DFT results

crystal	space group	system	method	remark	result
SiH(NMe2)3 adsorbed on hydroxylated wurtzite ZnO(0001), with 5.6 bridging OH per nm²	-	coverage 0.92 per nm², intact	HSE06-D3//r2SCAN+rVV10	not checked against measurements; the slab has an unscreened polarization field; a bond of the surface opens	adsorption energy (negative if bound) -1.75 eV
β-ZrF4(100)	-	ligand transfer F* + Al(CH3)3 → CH3* + AlF(CH3)2, which hands CH3 to a top Zr atom (originally bonded to 6 F; already with 1 CH3 in place of as many F), 1.54 nm² cell	r2SCAN+rVV10	-	ZPE correction to the activation energy from the adsorbed state -0.02 eV; ZPVE correction to the saddle-point energy relative to isolated reactants 0.03 eV; ZPE contribution to the adsorption energy of the unreacted adsorbed state 0.05 eV
4H-SiC	-	defect pair of C on the Si site and a B-on-Si substitution, 4H polytype, charge +1, on the Si site with 4 C at 1.88 to 1.89 Å, atom: B with 3 C at 1.63 Å, part of the defect	PBEsol ΔSCF on r2SCAN geometries	such values missed their lab check, which had only other elements	ΔE_B(B 1s) relative to B_Si (q = -1) 1.01 eV
aqueous SiH₂(OH)-H + H2O reaction (Si-H cleavage)	-	3 further explicit waters, in pure water, associative path	LC-ωPBE-D3(BJ)/SMD//B3LYP-D4	this method missed its lab check; in ωB97M-V/SMD it lies below a neighboring minimum, so is no barrier from that side	ΔG(separated reactants → TS1) for Si-O formation with 2 H transfers at 25 °C 89.1 kJ/mol
TiSi₂	Fddd	Sb randomly substituted for Si, 11.9 per 100 lattice sites, or 18% of the Si sites	LDA on PBEsol geometries	-	electronic density of states at the Fermi energy, N(E_F) 0.23 states/(eV atom)
bulk SiGe (F-43m) in which V substitutes for 6.25% of the Si (N_V = 1.5×10²¹ cm⁻³)	-	ordered alloy, periodic array of neutral dopants, at the undoped r2SCAN lattice, no spin-orbit coupling	LAK on r2SCAN geometries	not checked against measurements	average minority-spin V d-level energy in the conduction band above the valence-band edge 2.61 eV; minority-spin V d resonant band minimum in the conduction band relative to the VBM 1.61 eV; top of the minority-spin V d level in the conduction band above the valence band edge 3.93 eV; occupancy of the minority-spin V d resonance in the conduction band 0.0 %; V projection of the minority-spin V d-like band in the CB 43 %
Ge(111) with one H on each top Ge atom	-	etch step Br2(g) → Br (on a further Ge and a further Ge) + Br (on a further H), with the surface's Ge-Ge and Ge-H parted, which frees HBr (the first reaction of Br2 near the Ge-Ge back bond of (*Ge)GeBr3; once the site has reacted with 2 HBr), 1.25 nm² cell	transition-state theory on HSE06-D3(BJ)//r2SCAN+rVV10	r2SCAN+rVV10 missed its lab check on barriers; a lower path may exist; another bond may react more easily; the saddle may be that of another motion	base-10 logarithm of the forward rate per unoccupied site in s⁻¹, from the gas at 1 Torr, 25 °C -9.9; base-10 logarithm of the forward rate per unoccupied site in s⁻¹, from the gas at 1 Torr, 250 °C -5.0; base-10 logarithm of the forward rate per unoccupied site in s⁻¹, from the gas at 1 Torr, 600 °C -2.3; common logarithm of the elementary-step rate constant in s⁻¹ at 25 °C, referenced to the adsorbed state -7.1; common logarithm of the elementary-step rate constant in s⁻¹ at 250 °C, referenced to the adsorbed state 1.0; common logarithm of the elementary-step rate constant in s⁻¹ at 600 °C, referenced to the adsorbed state 5.3
α-cristobalite SiO₂(101) with 4.9 single Si-OH groups per nm²	-	etch step (*O)3SiF + HF(g) + NH3(g) → (*O)2SiF2 + *OH + NH3(g) (HF breaking the Si-O back bond, with NH3 as the proton's relay), 1.63 nm² cell	RPBE//r2SCAN+rVV10	r2SCAN+rVV10 missed its lab check on barriers; a better way to the gas may need less	highest overall barrier between any state and a later state, with the desorption step counted 1.43 eV
interstitial O near the interface of amorphous Al2O3 on amorphous InGaZn4O7	-	0.3 Å into the amorphous Al2O3 from interface 2, bonded to 3 Al at charge 0, bonded to 3 Al at charge -2	DFT-HSE06	one site in one model; shallow levels aren't counted; the defect moves or rebonds away from this site	preferred charge state for a Fermi level at the valence band top of amorphous InGaZn₄O₇ 0.00 e; charge state of lowest formation energy at the conduction band minimum of amorphous InGaZn₄O₇ -2 e
reaction Co(acac)3(g) + Si2H6(g) → CoSi2(s) + 3 CH3CCH(g) + 6 CO(g) + 15/2 H2(g)	-	acac: acetylacetonate	RPBE//rev-vdW-DF2	this method missed its lab check, putting depositions too far uphill	ΔE_rxn (electronic) 10.70 eV; Gibbs reaction energy at 200 °C, all gases at 1 bar each -1.13 eV; Gibbs reaction energy at 300 °C, all gases at 1 bar each -3.22 eV; Gibbs reaction energy at 400 °C, all gases at 1 bar each -5.32 eV
interstitially incorporated H close to where the HfO₂/SiO₂ stack meets a strained Si₀.₇₅Ge₀.₂₅(001) layer pseudomorphic to Si	-	3.7 Å into the Si0.75Ge0.25 from interface 1, the upper (001) face of Si0.75Ge0.25 against SiO2, bonded to 2 Si at charge +1, bonded to 1 Si at charge -1	DFT-HSE06	one site in one model; this method missed its lab check	vertical transition level relative to the valence band maximum of Si₀.₇₅Ge₀.₂₅, q = +1 → 0 0.65 eV; reorganisation energy released in charge state 0 after vertical charge transition from +1 0.12 eV; vertical transition level relative to the valence band maximum of Si₀.₇₅Ge₀.₂₅, q = 0 → +1 0.41 eV; reorganisation energy released in charge state +1 after vertical charge transition from 0 0.12 eV; ΔQ (+1/0) 1.6 amu^½ Å
O vacancy in the near-interface region of amorphous SiO₂ on a single MoS₂ layer	-	7.5 Å into the amorphous SiO2 from interface 1, at a site bonded to 2 Si	HISS	one site in one model; one charge is only metastable; the same calculation in HSE06 missed its lab check	E(+1/0) − E_v, 1L-MoS₂ -1.22 eV
baddeleyite-type HfO₂	-	defect pair of a Cu interstitial defect and an In-on-Hf substitution, charge -1, spin 1/2, about C1 symmetry, nucleus: Cu with 3 O at 1.96 to 2.27 Å, 1 In at 2.58 Å and 3 Hf at 2.58 to 2.76 Å, part of the defect and with the most spin	DD-PBE0 on HSE06 geometries	not checked against measurements; this charge is never the stable one	C_Q(⁶³Cu) -44.9 MHz
F-decorated V_N near the interface between SiO₂ and the polar GaN surfaces	-	1.3 Å into the GaN from interface 1, the Ga face, (0001), of GaN against SiO2	DFT-HSE06	one site in one model; the defect moves or rebonds away from this site; includes a wider rearrangement of the stack; its rebonding leaves an atom further out short of a bond; not checked against measurements	dissociation energy for release of a free F atom, defect charge q = +2 in both initial and final states 4.49 eV
MgZnO₂	Pmc2₁	S-on-O substitution, an ordered alloy, on the 2a site with 2 Mg + 2 Zn neighbours at a mean 1.98 Å	DD-RSH-CAM	-	nearest-neighbour S–O distance, charge state +4 1.58 Å; off-center distance of the S dopant, charge state +4 1.67 Å; nearest-neighbour S–O distance, charge state +2 1.68 Å; off-center distance of the S dopant, charge state +2 0.48 Å; nearest-neighbour S–Zn distance, charge state 0 2.25 Å; off-center distance of the S dopant, charge state 0 0.02 Å
second intermediate in Si–N bond cleavage of SiF₃-NHSi(CH₃)₃ (SiCN cluster model) by H₃PO₄ in water	-	3 further explicit waters, etchant at 1 mol/L, associative path; at this point: adduct	B3LYP-D4/C-PCM	-	interatomic distance r(Si-N) for the bond to the departing group 1.908 Å; internuclear separation R(Si–O) of the new bond 1.661 Å; entering group–reaction centre–leaving group bond angle 91 degrees